Calculated properties

[rev-vdW-DF2 with HSE06 band edges] Ge₄SeS₃ (No. 2), In_Ge, an ordered alloy, on the 2i site with 3 S neighbours at a mean 2.44 Å, with the pure elements as reservoirs (remark: not checked against measurements): formation energy with Fermi level in mid gap = -0.14 eV, most stable charge with Fermi level in mid gap = -1 e
[PBEsol on HSE06 geometries] polar orthorhombic hafnium oxide (No. 29), Ta_Hf, charge -2, spin 1/2, about C1 symmetry, nucleus: O with 1 Ta at 2.06 Å and 2 Hf at 2.12 to 2.13 Å, 2.06 Å from the atom with the most spin (remark: this charge is never the stable one; the electron may be partly the host's own): isotropic ¹⁷O hyperfine coupling a = 1.19 MHz, axial ¹⁷O hyperfine coupling b (A∥ = a + 2b) = -3.87 MHz, quadrupole coupling eQVzz/h of ¹⁷O = 2.09 MHz, net spin on the atom (in its Voronoi cell) = 0.042 electrons
[r2SCAN+rVV10] α-quartz SiO₂(0001) with a surface F density of 9.7 nm⁻², etch step (*O)SiF3 + *Si-F → *O-*Si + SiF4(g) (SiF4 leaving, with a neighbour's F; once the site has reacted with 1 HF), 1.44 nm² cell: change in the cell's outward dipole (at the transition state, from the surface before the step) = -0.14 e Å, change in the cell's outward dipole (after the step, with any gaseous product gone, from the surface before the step) = 0.13 e Å
[rev-vdW-DF2] clean rhenium (0001) surface, ordered monolayer of the phosphonic acid C8H19O3P (R-PO(OH)2 → RPO3H* + ½ H2, R = octyl), 4.36 molecules per nm², 2 per cell (remark: this kind of calculation missed its lab check; such tilts were far too large): mean tilt of the tails from the surface normal = 41 degrees
[DFT-r2SCAN] amorphous indium zinc oxide with an atomic In:Zn ratio of 1:1, O atom (bonded to 1 In and 3 Zn; 3.60 Å from the defect) at interstitial H (charge +1; as a hydroxyl; nearest metals In at 2.6 Å, In at 2.7 Å, In at 2.8 Å, Zn at 3.0 Å and In at 3.1 Å) (remark: not checked against measurements; a learned potential made the glass; without the cell's charged background, about 0.2 eV higher per unit of positive charge; with the core hole its sign may differ): initial-state O 1s binding-energy shift (relative to its element's mean in the defect-free film) = 0.24 eV, initial-state O 1s binding-energy shift (relative to the same atom without the defect) = -0.09 eV
[harmonic transition-state theory on rev-vdW-DF2] reaction Rh(MeCp)(chd)* → Rh(cyclo[CH2CHCHCHCHCH])(MeCp)* + H* on Rh(211) precovered with 7.9 O per nm², 1.78 nm² cell, chd: 1,3-cyclohexadiene (remark: this method missed its lab check on clean surfaces' barriers; the surface itself rearranges; the layer rearranges into a higher form than its reference, and a lower one may exist; may be too fast, as any rise to the separated fragments isn't counted): log10 of the reaction probability per collision from the gas (300 °C, if the layer doesn't block it) = -4.9
[DFT-HSE06] monoclinic zirconia (No. 14), N_O–Ti_Zr center, charge +2, spin 1/2, on the O site with 3 Zr at a mean 2.09 Å, about C1 symmetry, nucleus: Zr with 7 O at 2.07 to 2.28 Å, 3.12 Å from the atom with the most spin (remark: not checked against measurements): quadrupole coupling eQVzz/h of ⁹¹Zr = -41.5 MHz, field-gradient asymmetry η = 0.12
[r2SCAN+rVV10] amorphous phase of LaAlO₃, one Ar atom, at one cell's bottleneck, in a ring of 5 Al and 5 O atoms, centred 1.63 Å from the nearest atom of the undisturbed glass, closest contact Ar to O 2.51 Å (remark: not checked against measurements; a learned potential made the glass; bonds of the glass change; one of the path's saddles is unconfirmed, so the barrier may be too low): barrier to permeation (highest point of the easiest path through the glass, relative to the free gas) = 3.28 eV, barrier to diffusion (highest point of the easiest path through the glass, relative to the lowest site) = 2.77 eV, zero-point correction to the barrier to permeation = 0.04 eV
[DFT-r2SCAN] Si3N4, recoiling Si atom, β-Si3N4 structure, bonded to 4 N, 182-atom cell at 0 K, kicked along [-0.54 0.06 0.49 -1], 34° from pointing at a bonded neighbour, on a line that passes 0.3 Å from the Si atom 3.0 Å ahead, one trajectory after a recoil of 97.2 eV (remark: not checked against measurements): energy stored in the relaxed damage = 20.05 eV
[harmonic transition-state theory on rev-vdW-DF2] reaction Ru(cymene)(chd)* → Ru(cyclo[C(CH(CH3)2)CHCHC(CH2)CHCH])(chd)* + H* on Ru(0001) precovered with 7.5 O per nm², 1.59 nm² cell, chd: 1,3-cyclohexadiene, cymene: p-cymene (remark: this method missed its lab check on clean surfaces' barriers; includes a transfer of charge that depends on the cell, and is probably overstated; may be too fast, as any rise to the separated fragments isn't counted): log10 of the forward rate constant in s⁻¹ (200 °C) = 7.6, log10 of the forward rate constant in s⁻¹ (300 °C) = 8.4, log10 of the forward rate constant in s⁻¹ (400 °C) = 9.0
[DFT-HSE06] carbon (C) (No. 227), B_C–Mg_C center, charge 0, spin 1/2, about Cs symmetry, nucleus: C with 3 C at 1.48 to 1.50 Å and 1 Mg at 1.87 Å, 2.92 Å from the atom with the most spin, mean of 2 alike: principal ¹³C hyperfine value (smallest in size) = 9.27 MHz, principal ¹³C hyperfine value (middle in size) = 9.50 MHz, principal ¹³C hyperfine value (largest in size) = 42.2 MHz, core-polarization part of the isotropic ¹³C hyperfine coupling = -12.2 MHz
[HSE06 on r2SCAN+rVV10 geometries] polar orthorhombic (Pca21) ZrO2 with La on 6.25% of the cation sites and compensating vacancies on 1.56% of the O sites, (001) film at -2% biaxial strain, one quasi-random Zr30La2O63 cell, uniform polarization reversal through the tetragonal structure (remark: not checked against measurements; the tetragonal structure is distorted; the reversed state isn't stable): barrier to reach the tetragonal phase = 29.9 meV per formula unit